Computed values

With MS1, we obtain for HfSnPtSe6 in P3m1 a directionally averaged hole effective mass (harmonic mean) of 0.931 m₀.

With PET-OMat-S (machine-learned potential), we obtain for Ta2SnTe4 in Imm2 (remark: without LO-TO splitting) a maximum zone-center phonon frequency (no LO-TO splitting) of 208 cm⁻¹.

With rev-vdW-DF2+SOC, we obtain for V2CrMo in P4/mmm a density of electronic states g(E) within roughly 0.2 eV on either side of the Fermi level of 0.831 states/eV per atom.

Calculations on WCo4Cu in F-43m with EAM (force field) yield a frequency of the lowest Γ-point optical mode (negative values denote imaginary frequencies) of -44.14 cm⁻¹.

With DFT (LDA), we obtain for C₆FI₂N₃O₆ in C2 (remark: doubtful: it includes the strain energy of another functional's geometry) a formation energy from the elements of -0.28 eV/atom.

Calculations on YInOTe₂ in P4/nmm (at the lattice parameters of YInOSe₂) with MACE-MPA-0 (machine-learned potential) yield a bulk modulus B_0 of 31 GPa.

Calculations on Pb3CdS2Se2 in R3m with PET-OMAD-S (machine-learned potential) yield a c44 of 31.08 GPa, a Poisson's ratio ν_H in the Hill approximation of 0.335, a longitudinal acoustic velocity (polycrystalline average) of 3.254 km s⁻¹, a transverse sound velocity v_t of the polycrystalline aggregate of 1.620 km s⁻¹ and a Θ_D (elastic) of 184.1 K.

Calculations on Ti₃Rh₆SnPb₂ intermetallic in Immm with DFT-PBEsol yield a calculated energy gap of 0.00 eV.

Calculations on NbGeAs in P4/nmm with DFT-r2SCAN yield a mean atomic volume of 17.0 Å3/atom.

With MACE-MPA-0 (machine-learned potential), we obtain for Ru3OsTe4Se4 in C2/m (+0.75% uniaxial strain along [100]) a strain energy per atom of 0.379 meV atom⁻¹ and an axial stress under uniaxial loading (tensile positive) of 0.751 GPa.

Calculations on the manganese molybdenum nitride Mn₂MoN in R3m (-2% biaxial strain parallel to (112̄0)) with DFT-r2SCAN yield a net spin moment of 0.98 Bohr magnetons per atom.

With LAK, we obtain for the scandium palladium antimonide ScPd₅Sb in P4/mmm a density of electronic states g(E) within roughly 0.2 eV on either side of the Fermi level of 0.211 states/eV per atom.

With DFT-r2SCAN, we obtain for TaTcIrGa intermetallic in P4₂/mmc (at the lattice parameters of TaTcIrAl) a density of electronic states g(E) within roughly 0.2 eV on either side of the Fermi level of 0.112 states/eV per atom.

With HSE06@PBE, we obtain for ordered Mg₀.₅Zn₀.₅MoO₄ in P2 (+0.75% [010]/[001] shear strain) a calculated energy gap of 4.22 eV.

With PET-OMat-S (machine-learned potential), we obtain for CoCu intermetallic in Pm3̄m a formation energy from the elements of 0.26 eV/atom.

Calculations on ordered CdSe₀.₁₂₅Te₀.₈₇₅ in R3m with Stillinger-Weber (force field) yield a frequency of the lowest Γ-point optical mode (negative values denote imaginary frequencies) of 19.75 cm⁻¹.

Calculations on ordered BaN₃Br₀.₅Cl₀.₅ in Pm with DFT-PBEsol yield a mean atomic volume of 19.3 Å3/atom.

Calculations on Cr2NiIr5 in I4/mmm with r²SCAN+rVV10 yield a calculated energy gap of 0.00 eV.

With SevenNet-l3i5 (machine-learned potential), we obtain for Cd5S3SeTe in R3m a formation energy from the elements of -0.44 eV/atom.

With DFT-HSE06, we obtain for the scandium zirconium oxide Sc₂ZrO in P6₃/mmc a density of electronic states g(E) within roughly 0.2 eV on either side of the Fermi level of 0.582 states/eV per atom.

With DFT-PBEsol, we obtain for monoclinic AlNbO₄ (uniaxial strain ε = +0.75% along [010]) a strain energy per atom of 0.562 meV atom⁻¹ and an axial stress under uniaxial loading (tensile positive) of 2.038 GPa.

With vdW-DF3-opt2, we obtain for La3CuSnS7 in P63 (remark: doubtful: it includes the strain energy of another functional's geometry) a formation energy from the elements of -1.71 eV/atom.

With DFT-r2SCAN, we obtain for CaZrPI in R3m (at the lattice parameters of SrZrPI) (remark: doubtful: the average over energy may be far from the value at the Fermi level itself, and can even change the other way) a density of electronic states g(E) within roughly 0.2 eV on either side of the Fermi level of 0.454 states/eV per atom.

Calculations on Ir₃Co₅ intermetallic in Pmm2 with MACE-MPA-0 (machine-learned potential) (remark: without LO-TO splitting) yield a maximum zone-center phonon frequency (no LO-TO splitting) of 253 cm⁻¹.